Simulation summary

DFT (r2SCAN) predicts that an As–H defect pair (As(Si)–H(i)) in low quartz (silica) (charge 0, C1 symmetry, local vibrational mode: the 4th highest of 4, in a phonon gap) (remark: its lab check passed, but had no case like this; may lie within the host's longitudinal optical band) has a vibrational frequency in the harmonic approximation of 910 1/cm.
r²SCAN+rVV10 predicts that the band of the antisymmetric C-H stretch of CH2 bonded to C and Si (mixed with the antisymmetric C-H stretch of CH2 bonded to two C; one mode per cell) at the reacting site after the step Si-H* + Si(nPr)(OMe)3 → Si-Si(nPr)(OMe)2* + MeOH on hydrogen-terminated silicon (100)-(2×1) with one hydrogen atom at each end of every dimer (1.2 nm² cell) (remark: the product may have lower forms) has a vibrational frequency in the harmonic approximation of 3043 1/cm, an anharmonic vibrational frequency in the Morse approximation of 2913 1/cm and a ν̃_harm with H replaced by ²H of 2251 1/cm.
DFT (r2SCAN) gives a H–H defect pair (H(i)–H(i)) in β-silicon nitride (#176) (charge 0, C3h symmetry, local vibrational mode: the only one, mainly a stretch of H-H) a vibrational frequency in the harmonic approximation of 4465 1/cm and an ω_harm (H → D at both defect H sites) of 3158 1/cm.
HSE06 at r²SCAN's lattice gives a S–Sr defect pair (S(O)–Sr(Hf)) in baddeleyite-type hafnium oxide (charge +4, at a 3-fold site of O, C1 symmetry, local vibrational mode: the 2nd highest of 3, mainly a stretch of O-S) (remark: its lab check passed, but had no case like this) a vibrational frequency in the harmonic approximation of 948 1/cm.